Calculated properties

| compound | case | theory | remark | result |
|---|---|---|---|---|
| reaction of H$_{2}$O with SiHBr(SiH$_{3}$)$_{2}$ in water to give HBr and SiH(OH)(SiH$_{3}$)$_{2}$ | undissociated solutes at 1 mol L⁻¹ in pure water, no explicit solvent molecules | ωB97M-V/SMD//B3LYP-D4 | checked against only a few measurements | Gibbs free energy of reaction at 25 °C 19.3 kJ mol⁻¹; ΔE$_{rxn}$ (electronic) 35.5 kJ mol⁻¹ |
| amorphous In-Ga mixed oxide with a molar In-to-Ga ratio of 2:1 | O atom (neighbours Ga at 1.84 Å (which has 3 O), Ga at 1.85 Å (4 O), In at 2.23 Å (5 O); 2.95 Å from the defect) at an O vacancy (charge +1; the missing O was bonded to 1 In and 2 Ga; nearest metals Ga at 1.8 Å, Ga at 2.1 Å, In at 2.3 Å, In at 3.1 Å and In at 3.5 Å) | LAK on r²SCAN geometries | a learned potential made the glass; it may ionize in a larger cell; this form is never the stable one in HSE06 | site-projected s spin magnetisation (PAW sphere) 0.006 electrons; α minus β p-electron population in the atom's PAW sphere 0.050 electrons |
| H interstitial near the amorphous ZrO$_{2}$/amorphous Al$_{2}$O$_{3}$ interface | distance to interface 1 = 2.2 Å, in a-Al$_{2}$O$_{3}$, CN(O) = 1 at q = +1, CN(Al) = 1 at q = -1, E$_{F}$ - E$_{VBM}$(a-ZrO$_{2}$) = 0, μ referenced to H$_{2}$ molecules | HSE06 | one site in one model; the H stays a proton, with its electrons on the stack's own atoms; not checked against measurements | E^f (q = 0) 1.03 eV |
| bare Mo(110) substrate | ordered monolayer of the thiol C8H18S (R-SH → RS* + ½ H2, R = octyl) | r²SCAN+rVV10 on rev-vdW-DF2 geometries | this kind of calculation missed its lab check | most stable coverage by energy per molecule (among 3.58, 4.09 and 4.77) 3.58 molecules/nm² |
| F* + NH$_{3}$* → HF* + NH$_{2}$* on Si-terminated C54-structured TiSi$_{2}$(111) | - | harmonic transition-state theory on optB88-vdW//rev-vdW-DF2 | the same calculation in rev-vdW-DF2 missed its lab check on barriers | log10(k$_{f}$/s⁻¹) at 200 °C, per site at unit coverages 3.1; log10(k$_{f}$/s⁻¹) at 300 °C, per site at unit coverages 4.8; log10(k$_{f}$/s⁻¹) at 400 °C, per site at unit coverages 5.9; 300 °C reverse rate constant per site at unit coverages, log10(k/s⁻¹) 11.0 |
| baddeleyite-type HfO$_{2}$ | carbon-on-oxygen substitution ($\mathrm{C_{O}}$), lowest-energy configuration for each charge state | r2SCAN | not checked against measurements | lowest of the three principal elastic dipole components, charge -2, Fermi level pinned to the VBM (positive = lattice dilation) 5.9 eV; intermediate principal value of the force dipole tensor (elastic dipole, positive for dilation of the crystal) in the -2 charge state, E$_{F}$ at the valence band top 8.3 eV; highest elastic dipole principal value for the defect with charge -2, Fermi level at the top of the valence band (expansion positive) 16.5 eV |
| bare α-Al2O3(0001) | band of the rock of CH3 bonded to Si (mixed with the antisymmetric Si-C stretch of CH3 bonded to Si; the 2nd highest in wavenumber of 3 such; 2 modes per cell) at the reacting site after the step SiMe3(NMe2) → SiMe3* + NMe2*, 1.4 nm² cell | PBEsol | not checked against measurements; the product may have lower forms | integrated IR absorption intensity per cell, polarised along the surface normal 0.4 km/mol |
| clean (110) GaP | reaction Si (adatom) + Ga (top layer) → Si (top layer) + Ga (adatom) (incorporation of an adatom), A$_{cell}$ = 1.25 nm² | HSE06-D3(BJ)//r²SCAN+rVV10 | not checked against measurements | incorporation energy (negative if favourable) -1.01 eV |
| Si(100)-(2×1) with the dangling bond of every dimer atom saturated by one Cl | surface Si atom (bonded to Cl and 2 Si, and to O of the adsorbate; 1.9 Å below the adsorbate-free surface's top heavy atom) beside reacted MeCHO (inserted into a surface Si-Si bond), at a coverage of 0.85/nm² | HSE06 ΔSCF on r²SCAN+rVV10 geometries | other products may be lower | Si 2p3/2 XPS binding energy referred to the vacuum level of the surface before adsorption and calibrated to a single measured peak 106.55 eV; Si 2p3/2 relative binding energy (substrate line set to zero) 1.48 eV |
| cubic AlSb | nitrogen interstitial ($\mathrm{N_{i}}$) | DD-RSH-CAM | a lower state may be missing; a charge may not be stable; this method missed its lab check | maximum stable charge state, q$_{max}$ 1 e |
| [Ti(C$_{2}$O$_{4}$)(OH)$_{3}$(H$_{2}$O)]− in water | octahedral, singlet, ligand bound by 2 carboxyl O; ligand, in any protonation state: oxalate | B3LYP-D4/C-PCM with 12 explicit outer waters | - | mean Ti–O_carboxyl distance 2.107 Å; average Ti–OH bond length 1.842 Å; average Ti–OH₂ bond length 2.268 Å; no. of H-bonds donated to outer H₂O 5; count of accepted hydrogen bonds from outer-sphere water 7 |
| (101)-oriented α-cristobalite SiO$_{2}$ with a single-silanol surface concentration of 4.9 × 10¹⁴ cm⁻² | surface O atom (bonded to H and Si, and to Zr of the adsorbate; level with the adsorbate-free surface's top heavy atom) beside the adsorbed product of the step O-Zr(NMe2)3* + NH3 → O-Zr(NH2)(NMe2)2* + HNMe2 (earlier: Zr(NMe2)4 binds at O-H and loses NMe2 as HNMe2), at a coverage of 0.61/nm² | r²SCAN+rVV10 | the product may have lower forms | r(O-H) 0.97 Å; r(O-Si) 1.65 Å; O(surface)-Zr(adsorbate) bond distance 2.56 Å |